monoclinic magnesium zinc tin oxide (MgZnSn3O8) in Cm, V_O[0] defect (site 3 of 6), 26-atom cell; HSE06 hybrid DFT; average nearest-neighbor outward relaxation at the defect site: -0.049 Å; greatest distance moved by any host atom: 0.171 Å
rhombohedral calcium zirconium tantalum nitride (Ca3ZrTa3N8) in R-3m, V_Ca[0] defect, 30-atom cell; r2SCAN meta-GGA; average nearest-neighbor outward relaxation at the defect site: 0.077 Å; greatest distance moved by any host atom: 0.257 Å
monoclinic tin germanide (SnGe7) in C2/m, Ge_Sn[0] defect, 32-atom cell; r2SCAN meta-GGA; average nearest-neighbor outward relaxation at the defect site: -0.119 Å; greatest distance moved by any host atom: 0.129 Å
trigonal Ag2 Se1 Sr1 Te1 in P3m1, V_Sr[0] defect, 30-atom cell; r2SCAN meta-GGA; average nearest-neighbor outward relaxation at the defect site: -0.037 Å; greatest distance moved by any host atom: 0.173 Å
LaI2 in Cm, neutral I vacancy (site 1 of 2), 36-atom cell; r2SCAN+D3(BJ); average nearest-neighbor outward relaxation at the defect site: -0.139 Å; greatest distance moved by any host atom: 0.170 Å
tetragonal Bi1 Ge5 La8 in I-4, V_Ge[0] defect (site 1 of 2), 28-atom cell; r2SCAN meta-GGA; average nearest-neighbor outward relaxation at the defect site: 0.067 Å; greatest distance moved by any host atom: 0.133 Å
orthorhombic cesium zinc sulfide (Cs2Zn3S4) in Ibam, V_Cs[0] defect, 36-atom cell; r2SCAN meta-GGA; average nearest-neighbor outward relaxation at the defect site: -0.045 Å; greatest distance moved by any host atom: 0.362 Å
ZrTa2WC4 in I-4m2, neutral W vacancy, 32-atom cell; r2SCAN meta-GGA; average nearest-neighbor outward relaxation at the defect site: 0.091 Å; greatest distance moved by any host atom: 0.115 Å
cubic yttrium gallium nitride (Y3GaN) in Pm-3m, V_Ga[0] defect, 40-atom cell; r2SCAN meta-GGA; average nearest-neighbor outward relaxation at the defect site: 0.049 Å; greatest distance moved by any host atom: 0.049 Å
rhombohedral intermetallic Lu3Pd4 in R-3, V_Pd[0] defect (site 2 of 3), 28-atom cell; r2SCAN meta-GGA; average nearest-neighbor outward relaxation at the defect site: -0.029 Å; greatest distance moved by any host atom: 0.046 Å
orthorhombic C2 N3 Nb4 V1 in Amm2, Vac_Nb[0] defect (site 2 of 4), 50-atom cell; r2SCAN meta-GGA; average nearest-neighbor outward relaxation at the defect site: 0.134 Å; greatest distance moved by any host atom: 0.156 Å
tetragonal La3 N3 O4 Si2 in I-4m2, V_La[0] defect (12-fold site), 60-atom cell; r2SCAN meta-GGA; average nearest-neighbor outward relaxation at the defect site: 0.047 Å; greatest distance moved by any host atom: 0.196 Å
orthorhombic In7 N1 P6 in Imm2, V_In[0] defect (site 3 of 4), 28-atom cell; r2SCAN meta-GGA (remark: doubtful: the result may have an error that comes from the set-up or the analysis); average nearest-neighbor outward relaxation at the defect site: 0.400 Å
tetragonal intermetallic TiPd9Al2 in P4/mmm, V_Ti[0] defect, 48-atom cell; r2SCAN meta-GGA; average nearest-neighbor outward relaxation at the defect site: 0.011 Å; greatest distance moved by any host atom: 0.348 Å
monoclinic Al2 As5 Ga6 P3 in Pm, Ga_Al[0] defect (site 1 of 2), 32-atom cell; r2SCAN meta-GGA; average nearest-neighbor outward relaxation at the defect site: 0.000 Å; greatest distance moved by any host atom: 0.005 Å
orthorhombic intermetallic Mn2CoPd2Ni3 in Pmm2, V_Mn[0] defect (next to 2 Co, 4 Ni and 6 Pd), 32-atom cell; r2SCAN meta-GGA; average nearest-neighbor outward relaxation at the defect site: -0.044 Å; greatest distance moved by any host atom: 0.114 Å
monoclinic copper molybdenum oxide (Cu2MoO5) in C2/m, V_O[0] defect (4-fold site), 32-atom cell; r2SCAN meta-GGA; average nearest-neighbor outward relaxation at the defect site: 0.105 Å; greatest distance moved by any host atom: 0.345 Å
orthorhombic intermetallic Mn2CoPt2Ni11 in Pmmm, V_Mn[0] defect (next to 12 Ni), 32-atom cell; GGA-PBEsol; average nearest-neighbor outward relaxation at the defect site: -0.035 Å; greatest distance moved by any host atom: 0.052 Å
tetragonal intermetallic Ca2AuCu in P4/mmm, V_Au[0] defect, 32-atom cell; r2SCAN meta-GGA; average nearest-neighbor outward relaxation at the defect site: 0.014 Å; greatest distance moved by any host atom: 0.034 Å
tetragonal yttrium zirconium indium oxide (Y2ZrInO) in P4/mmm, Zr_Y[0] defect, 30-atom cell; r2SCAN meta-GGA; average nearest-neighbor outward relaxation at the defect site: -0.020 Å; greatest distance moved by any host atom: 0.110 Å
monoclinic intermetallic ZrFe4Al8 in C2/m, Fe_Al[0] defect (14-fold site), 26-atom cell; r2SCAN meta-GGA; average nearest-neighbor outward relaxation at the defect site: -0.024 Å; greatest distance moved by any host atom: 0.067 Å
tetragonal gallium sesquiselenide in I41md, Se_Ga[0] defect, 40-atom cell; HSE06 hybrid DFT; average nearest-neighbor outward relaxation at the defect site: 0.172 Å; greatest distance moved by any host atom: 0.438 Å
Ga3Al3PAs5 in Pmm2, neutral Ga vacancy (next to 3 As and 1 P), 24-atom cell; GGA-PBEsol; average nearest-neighbor outward relaxation at the defect site: -0.226 Å; greatest distance moved by any host atom: 0.350 Å
monoclinic Fe1 La1 O6 Sn1 Sr1 in Pc, Sn_Sr[0] defect, 40-atom cell; HSE06 hybrid DFT (remark: not the ground state); average nearest-neighbor outward relaxation at the defect site: 0.059 Å; greatest distance moved by any host atom: 0.149 Å
tetragonal intermetallic Y4Au5In in P4/mmm, Y_Au[0] defect (next to 6 Au and 8 Y), 40-atom cell; r2SCAN meta-GGA; average nearest-neighbor outward relaxation at the defect site: 0.043 Å; greatest distance moved by any host atom: 0.392 Å
TiPt4Pd3Si8 in Pm, neutral Si vacancy (site 2 of 8), 32-atom cell; r2SCAN meta-GGA; average nearest-neighbor outward relaxation at the defect site: 0.005 Å; greatest distance moved by any host atom: 0.109 Å
trigonal Al2 As1 Ga4 P5 in P3m1, V_Ga[0] defect (site 1 of 4), 36-atom cell; r2SCAN meta-GGA; average nearest-neighbor outward relaxation at the defect site: -0.133 Å; greatest distance moved by any host atom: 0.290 Å
FeRhNi6 in P-6m2, neutral Ni vacancy (site 2 of 2), 24-atom cell; r2SCAN meta-GGA; average nearest-neighbor outward relaxation at the defect site: -0.022 Å; greatest distance moved by any host atom: 0.070 Å
rhombohedral intermetallic VZn3Ga3 in R-3m, Vac_V[0] defect, 28-atom cell; r2SCAN meta-GGA; average nearest-neighbor outward relaxation at the defect site: -0.052 Å; greatest distance moved by any host atom: 0.064 Å
monoclinic Pb7 S4 Se3 in C2/m, Se_Pb[0] defect (site 4 of 4), 42-atom cell; HSE06 hybrid DFT; average nearest-neighbor outward relaxation at the defect site: 0.058 Å; greatest distance moved by any host atom: 0.425 Å
cubic F6 Hg2 O1 Zn2 in Fd-3m, V_O[0] defect, 44-atom cell; r2SCAN meta-GGA; average nearest-neighbor outward relaxation at the defect site: -0.196 Å; greatest distance moved by any host atom: 1.268 Å
Sr4ScTi3O12 in Im-3m, neutral Sr-on-Ti antisite, 40-atom cell; r2SCAN meta-GGA; average nearest-neighbor outward relaxation at the defect site: 0.177 Å; greatest distance moved by any host atom: 0.183 Å